According to HSE06, V3SnN (Pm-3m, No. 221) has an E_f of -0.5 eV/atom. At the r2SCAN level, B4P2AsSb (Pmm2, No. 25) shows a conduction-band effective mass of 0.30 m_e. According to LAK, Mg2YAu2 (I4/mmm) has a density of states within about 0.2 eV of the Fermi energy of 0.501 states/eV per atom. According to r2SCAN, CsSrH2F (P4/mmm) (+2% biaxial strain in the (001) plane) has a theoretical Eg of 3.2 eV. According to r2SCAN, La2AsTe (P4/mmm) (on the lattice of La2AsSe) has an average nearest-neighbor distance of 3.071 Å and a mean Te-site bond distance (CN = 6) of 3.072 Å. At the rSCAN level, RhNi7 (Fm-3m, No. 225) (remark: doubtful: it includes the strain energy of another functional's geometry) shows an E_f of 0.0 eV/atom. At the PBEsol level, Mg3Zn2HgS6 (P3m1, No. 156) shows a direction-averaged hole mass mh (harmonic mean) of 0.491 m_e, a G_Hill of 20.17 GPa, a Young's modulus (Voigt–Reuss–Hill average) of 54.69 GPa, an elastic tensor component C11 of 90.05 GPa and an elastic tensor component C12 of 49.70 GPa. At the PBEsol level, In2SnSTe2 (P3m1, No. 156) (on the lattice of In2GeSTe2) shows a theoretical Eg of 0.0 eV. At the RPA@r2SCAN level, SnCSi6 (Pmm2, No. 25) shows an excess enthalpy over a mechanical mixture of Pmmn SnSi3 and Pmmn CSi3 of 142.6 meV per atom. At the r2SCAN level, SnO2 (Ima2, No. 46) shows a lowest zone-center optical phonon frequency (negative if imaginary) of 48.58 cm-1. According to HSE06, K4H3F (I4/mmm, No. 139) (at 1.5 GPa) has a theoretical direct band gap of 4.813 eV. According to SOGGA11, ordered Zn0.5Hg0.5Se (P3m1, No. 156) (on the lattice of CdHgSe2) has a theoretical direct band gap of 0.395 eV. According to PET-MAD-S 1.6 (machine-learned potential), ilmenite-type ZnTiO3 (R-3) has a mean atomic volume of 10 Å^3/atom. At the r2SCAN level, Cd2BeSeTe2 (Imm2, No. 44) shows a theoretical Eg of 1.4 eV. At the r2SCAN level, TiSi2-type TiGe2 (+2% biaxial strain in the (100) plane, other dimensions held) shows a density of states within about 0.2 eV of the Fermi energy of 0.365 states/eV per atom, a strain-induced change in total energy of 12.42 meV per atom and a direction-averaged in-plane stress σip (positive for tension) of 5.850 GPa. According to PET-OMat-S (machine-learned potential), LaCu4Zn2 (I4/mmm, No. 139) (remark: without LO-TO splitting) has a highest Γ-point phonon frequency of 233 cm-1.